First-principles data

| Crystal | System | Theory | Remark | Result |
|---|---|---|---|---|
| Sb adatom at a close-packed V(110) step | - | RPBE | the same calculation in r2SCAN+rVV10 missed its lab check on barriers; the program warned about an electronic state | step-down diffusion barrier via the hopping mechanism, relative to the upper-edge site 1.030 eV; Ehrlich–Schwöbel barrier via hopping (saddle-point energy at the step minus that on the terrace) 0.896 eV |
| gas-phase ligand-exchange reaction ScCl3 + SiF4 → ScCl2F + SiClF3 | - | ωB97X-D3(BJ) | - | length of the reacting Sc–Cl bond in the first reactant 2.27 Å; Mayer bond order of the reacting Sc-Cl bond in the first reactant 1.09; Hirshfeld charge of Sc in the first reactant 0.70 e; bond distance d(Si–F) (reactant 2, reacting bond) 1.57 Å; Mayer bond order (MBO) of the reactive Si–F bond in the second reactant 1.20; Hirshfeld charge at the Si center of the second reactant 0.69 e |
| β-phase ZrF4(100) with a single added ZrF4 unit | reaction Zr* + 4 F* + 2 THF(g) → ZrF4(THF)2(g) at the added Zr atom (originally bonded to 6 F), 1.54 nm^2 surface supercell | RPBE//r2SCAN+rVV10 | not checked against measurements | overall reaction energy, normalized per atom removed -0.96 eV |
| otherwise clean AlAs(110) surface | reaction AsH3(g) + CH3* → AsH2* + CH4(g) (exchange with a surface group; the molecule's H atom bonds to the surface group's C atom, and the rest of the molecule stays on the surface) at a surface Al atom, co-adsorbed H on an adjacent As, slab supercell with 1.36 nm² surface area per side | r2SCAN+rVV10 | not checked against measurements | activation barrier from the adsorbed state 0.89 eV; transition state energy with respect to the isolated reactants -0.01 eV; ΔE‡_rev (adsorbed products) 1.01 eV |
| protolytic ligand substitution of In(CH3)3(g) with CH3CH(CH3)OH(g) that produces In(CH3CH(CH3)O)(CH3)2(g) and releases CH4(g) | - | transition-state theory with Eckart tunneling on ωB97M-V//ωB97X-D3(BJ) | this method missed its lab check on rates | log₁₀ of the second-order rate constant (cm³ molecule⁻¹ s⁻¹) in the infinite-pressure limit at 100 °C -19.6; log₁₀ of the second-order rate constant (cm³ molecule⁻¹ s⁻¹) in the infinite-pressure limit at 200 °C -18.9; log₁₀ of the second-order rate constant (cm³ molecule⁻¹ s⁻¹) in the infinite-pressure limit at 300 °C -18.3; log₁₀ of the second-order rate constant (cm³ molecule⁻¹ s⁻¹) in the infinite-pressure limit at 400 °C -17.9 |
| CH3OH adsorbed on Ru(0001) precovered with 9.8 CO per nm² | 1.02 nm² cell | rev-vdW-DF2 | this method missed its lab check on clean surfaces | binding energy to the surface (negative if bound) -1.06 eV; weakening of adsorption relative to the clean surface (positive if weaker) -0.30 eV |
| chlorinated monoclinic HfO2(-111) surface at a Cl coverage of 9.2 nm⁻² | reaction Hf(CNCH3)* + 4 Cl* → Hf vacancy + HfCl4(CNCH3)(g) at a top Hf atom (originally bonded to 4 O and 3 Cl), 1.31 nm^2 surface supercell | r2SCAN+rVV10 | not checked against measurements; includes the strain of a crowded layer; may include a rearrangement of the surface | desorption energy (E_des) of the etch product 2.12 eV |
| elementary step H2O* → OH* + H* on N(CH3)2-covered Mo(321) with 3.6 preadsorbed N(CH3)2 per nm² | cell cross-section 1.11 nm^2 | harmonic transition-state theory on RPBE//rev-vdW-DF2 | - | log10 kf(200 °C) in s⁻¹ 9.7; log10 kf(300 °C) in s⁻¹ 10.2; log10 kf(400 °C) in s⁻¹ 10.6; log10 of the reverse rate coefficient in s⁻¹ per surface site at 300 °C, for unit coverages of the reacting species -4.2 |
| Ir(111), with a quarter layer of O in fcc hollows (2×2) | O atom (in Cl3MoO; bonded to Mo, and to Ir of the surface) of reacted MoOCl4 (split into Cl3MoO (on Ir and O) and Cl (on Ir)), coverage 0.98 per nm² | r2SCAN ΔSCF on r2SCAN+rVV10 geometries | its lab check passed, but had no case like this; other products may be lower | O 1s BE (vs. EF, one-point calibration to experiment) 530.32 eV |
| amorphous GeSe | one H2 molecule, at one cell's bottleneck, in a ring of 9 Ge and 4 Se atoms, centred 1.89 Å from the nearest atom of the undisturbed glass, closest contact H to Ge 2.56 Å | r2SCAN on r2SCAN+rVV10 geometries | not checked against measurements; a learned potential made the glass; a lower path may be missing | ETS − E_gas for permeation (TS: highest point of the easiest path through the glass, gas: free-gas reference state) 0.92 eV; percolation barrier for diffusion through the glass, measured from the deepest site 0.80 eV |
| gaseous SiCl3(OiPr) | name: trichloro(isopropoxy)silane | binary-encounter-Bethe (BEB) theory on G0W0 levels//ωB97X-D3(BJ) | not checked against measurements | electron energy at the ionization cross section maximum 74 eV |
| amorphous Ga2O3 | Ga atom (bonded to 5 O; 3.06 Å from the defect) at an O vacancy holding one H (charge -1; as H on metal; the missing O was bonded to 3 Ga; nearest metals Ga at 1.9 Å, Ga at 1.9 Å, Ga at 2.0 Å, Ga at 2.6 Å and Ga at 3.2 Å) | DFT-r2SCAN | not checked against measurements; a learned potential made the glass; metals trap two of the electrons; without the cell's charged background, about 0.2 eV higher per unit of positive charge; with the core hole its sign may differ | Ga 1s binding energy shift without final-state effects, relative to the Ga average in the defect-free film -0.05 eV; initial-state Ga 1s core-level binding energy shift relative to the same atom in the defect-free structure -0.13 eV |